Computed values

Within r2SCAN+D3(BJ), RbCl2 (I4/mmm, No. 139) (+3% (110) biaxial strain) is found to have a reciprocal of the direction-averaged inverse hole effective mass of 1.278 m₀, an energy difference ΔE with respect to the unstrained lattice of 4.980 meV per atom and a half-trace of the in-plane stress tensor (compression negative) of 0.715 GPa.
Within HSE06, Ba2SeH2 (I4/mmm, No. 139) (under uniaxial strain of -0.8% in the [100] direction) (remark: doubtful: two programs disagree under PBEsol) is found to have a reciprocal of the direction-averaged inverse hole effective mass of 2.062 m₀.
orpiment (As2S3) was studied in LDA, where its reciprocal of the direction-averaged inverse hole effective mass equals 1.079 m₀.
Within r2SCAN+D3(BJ), C2H6Cd (P2_1/c, No. 14) is found to have a reciprocal of the direction-averaged inverse hole effective mass of 1.422 m₀.
Within mBEEF, Ag2GaBiGeO6 (C2) is found to have a reciprocal of the direction-averaged inverse hole effective mass of 1.839 m₀ and a median energy of optical excitations of 6.435 eV.
Mo2ZrO8 (C2/m, No. 12) (under uniaxial strain of -0.8% in the [001] direction) was studied in TASK, where its reciprocal of the direction-averaged inverse hole effective mass equals 2.450 m₀.
Within LDA, C8H6Se2 (P2_1/c, No. 14) (at a pressure of 4 GPa) is found to have a reciprocal of the direction-averaged inverse hole effective mass of 1.337 m₀.
Within rVV10, C4H11NO2 (P2_1/c, No. 14) is found to have a reciprocal of the direction-averaged inverse hole effective mass of 1.883 m₀.
y-Y2Si2O7 was studied in PBEsol (remark: doubtful), where its reciprocal of the direction-averaged inverse hole effective mass equals 4.237 m₀.
Li4BaSb2 (R-3m, No. 166) was studied in r2SCAN+rVV10, where its reciprocal of the direction-averaged inverse hole effective mass equals 0.352 m₀.
LuSiNO2 (Imma, No. 74) (at the lattice parameters of LuTiNO2) was studied in r2SCAN, where its reciprocal of the direction-averaged inverse hole effective mass equals 0.633 m₀ and its median energy of optical excitations equals 8.038 eV.
RhSrO6I (P312, No. 149) was studied in r2SCAN, where its reciprocal of the direction-averaged inverse hole effective mass equals 3.641 m₀.
huanzalaite (WMgO4) was studied in r2SCAN+rVV10 (remark: doubtful), where its reciprocal of the direction-averaged inverse hole effective mass equals 3.850 m₀.
SrLi2GeSe4 (I-42m, No. 121) (at a pressure of 1.5 GPa) was studied in AM05, where its reciprocal of the direction-averaged inverse hole effective mass equals 0.600 m₀.
Within PBEsol+D3(BJ), SnLi8GeO8 (Amm2, No. 38) (sheared by +4.5% between the [010] and [001] axes) is found to have a reciprocal of the direction-averaged inverse hole effective mass of 1.530 m₀.
Within optB88-vdW, C4H5BrN2O (P-1, No. 2) (at a pressure of 1 GPa) is found to have a reciprocal of the direction-averaged inverse hole effective mass of 2.861 m₀.
Within mBJ, Mg7CdS6Se2 (P3m1, No. 156) is found to have a reciprocal of the direction-averaged inverse hole effective mass of 0.844 m₀.
Within TASK, MgSr2BaP2O (I4mm, No. 107) is found to have a reciprocal of the direction-averaged inverse hole effective mass of 0.609 m₀.
LaCrH6 (R-3m) was studied in r2SCAN (remark: not the ground state), where its reciprocal of the direction-averaged inverse hole effective mass equals 0.382 m₀, its modulus of rigidity (Hill average) equals 35.97 GPa, its Young's modulus E in the Hill approximation equals 89.91 GPa, its elastic constant C11 equals 137.7 GPa, its elastic constant C12 equals 34.30 GPa and its elastic constant C13 equals 36.47 GPa.
Within LDA+U, HfCaN2O8 (P-3, No. 147) (remark: doubtful) is found to have a reciprocal of the direction-averaged inverse hole effective mass of 1.732 m₀.
VInO4 (Cmcm, No. 63) was studied in PBEsol (remark: doubtful), where its reciprocal of the direction-averaged inverse hole effective mass equals 1.417 m₀.
Within r2SCAN, Rb2GeSb2 (Ibam, No. 72) is found to have a reciprocal of the direction-averaged inverse hole effective mass of 0.764 m₀, a modulus of rigidity (Hill average) of 7.01 GPa, a Young's modulus E in the Hill approximation of 18.38 GPa, a Poisson's ratio νH in the Hill approximation of 0.311 and a longitudinal wave velocity of the polycrystalline aggregate of 2.536 km/s.
Within r2SCAN, InPO (C2/m, No. 12) (remark: doubtful) is found to have a reciprocal of the direction-averaged inverse hole effective mass of 0.595 m₀.
C18H14O2Se2 (P-1) (+0.75% biaxial strain in the (010) plane) was studied in r2SCAN+D3(BJ) (remark: doubtful), where its reciprocal of the direction-averaged inverse hole effective mass equals 1.555 m₀.
Within PBEsol, CuNaBrI (P3m1, No. 156) (remark: doubtful) is found to have a reciprocal of the direction-averaged inverse hole effective mass of 0.554 m₀.
PbZrO3 (P21/m) (+2.4% uniaxial strain along [010]) was studied in r2SCAN, where its reciprocal of the direction-averaged inverse hole effective mass equals 1.005 m₀, its energy difference ΔE with respect to the unstrained lattice equals 3.033 meV per atom and its axial stress under uniaxial loading (tensile positive) equals 3.001 GPa.
In3Al3P4As2 (P3m1) (+1% biaxial strain in the (0001) plane) was studied in PBEsol+D3, where its reciprocal of the direction-averaged inverse hole effective mass equals 0.218 m₀.
YZrSbO6 (P-31c) was studied in r2SCAN (remark: doubtful), where its reciprocal of the direction-averaged inverse hole effective mass equals 1.943 m₀.
TiSiC2 (P63mc) was studied in LDA (remark: doubtful), where its reciprocal of the direction-averaged inverse hole effective mass equals 1.547 m₀.
Within r2SCAN+D3(BJ), C22H8S6 (P-1) is found to have a reciprocal of the direction-averaged inverse hole effective mass of 4.644 m₀.
Within r2SCAN, Zn2CdBe2Se5 (I-4m2, No. 119) is found to have a reciprocal of the direction-averaged inverse hole effective mass of 0.383 m₀.
Within GLLB-SC, Li2O (Pnma, No. 62) (-3% (100) biaxial strain) (remark: doubtful) is found to have a reciprocal of the direction-averaged inverse hole effective mass of 1.657 m₀.